* Cu2NiSi (100) surface [I-4m2, no. 119], 7.2 Å film: DFT-HSE06 D(E) averaged from about 0.2 eV below to about 0.2 eV above EF 0.327 states/eV per atom
* BiCaO2Cl (010) surface [P21/m, no. 11], 10.2 Å film: DFT-r2SCAN EA 2.2 eV
* Mo3S3Br [R-3]: r2SCAN+SOC D(E) averaged from about 0.4 eV below to about 0.4 eV above EF 0.559 states/eV per atom
* NbPt7 [C2/m], neutral Nb-on-Pt antisite (next to 12 Pt), 32-atom cell, Pt-rich: DFT-r2SCAN energy of formation 0.8 eV
* TaMnCo2 [Fm-3m], (110) surface, 8.3 Å film: HISS magnetic moment per atom 1.5 μB/atom
* Ga4InP2As3 (100) surface [I-4m2, no. 119], 6.0 Å film: HISS EA 4.7 eV
* WO3 [Pm-3m], Cu substituting for W, 1 in 8: DFT-r2SCAN total spin magnetic moment of the cell 5 Bohr magnetons, largest single-site spin moment (m_max) 1.152 Bohr magnetons
* Zn2Pt9Hf [P4/mmm, no. 123], Hf_Zn^0 center, 24-atom cell, from the pure elements: DFT-r2SCAN energy of formation -3.2 eV
* Cs2S [Pnma], (001) surface, 15.4 Å film: DFT-PBEsol EA 1.0 eV
* Pb4SnS2Se3 [Cm], (010) surface, 4.2 Å film: DFT-r2SCAN γ_surf 0.2 J/m^2
* Co4CN [Fdd2, no. 43]: DFT-r2SCAN D(E) averaged from about 0.4 eV below to about 0.4 eV above EF 0.904 states/eV per atom, E_mix (ref. Co2N and Co2C, both Pnnm) -8.444 meV atom⁻¹
* AlCu2Ba [R-3m, no. 166]: WC D(E) averaged from about 0.2 eV below to about 0.2 eV above EF 0.520 states/eV per atom, Fermi velocity averaged over the Fermi surface 5.751 10⁵ m/s
* InAgNi4 [F-43m, no. 216], Au_Ag center, 1 in 4: AM05 (remark: not the ground state; doubtful: it includes the strain energy of another functional's geometry) substitution energy -0.2 eV
* SiTe [Cmc21], sheet, 1 layer: HISS+SOC EA 3.6 eV
* NiCoFeB3 [Cm, no. 8], Li_Ni center (site 2 of 2), 1 in 6: DFT-PBEsol D(E) averaged from about 0.4 eV below to about 0.4 eV above EF 0.482 states/eV per atom, spin polarization near EF -4.07 %, total spin magnetic moment of the cell 3.39 Bohr magnetons, largest single-site spin moment (m_max) 0.723 Bohr magnetons
* GaInNSb (100) surface [Pmn21, no. 31], 9.6 Å film: MACE-MPA-0 (machine-learned potential) γ_surf 0.3 J/m^2